Computed values

At the r2SCAN on HSE06 geometries level, Ge on the N site in w-aluminium nitride (charge +2, spin 3/2, about C3v symmetry, nucleus: Al with 4 N at 1.86 to 1.90 Å, 4.9 Å from the atom with the most spin, mean of 6 alike) shows an aluminum-27 nuclear quadrupole coupling eQV_zz/h of -3.68 MHz and a Voronoi spin population of the atom of 0.007 electrons.
According to PBEsol on HSE06 geometries, an O vacancy adjacent to an Al vacancy in θ-aluminium oxide (charge 0, spin 1/2, on the Al site with 4 O at a mean 1.77 Å and the O site with 3 Al at a mean 1.83 Å, about Cs symmetry, nucleus: Al with 4 O at 1.75 to 1.80 Å, 4.32 Å from the atom with the most spin, mean of 2 alike) has an aluminum-27 nuclear quadrupole coupling eQV_zz/h of 5.43 MHz and a Voronoi spin population of the atom of 0.001 electrons.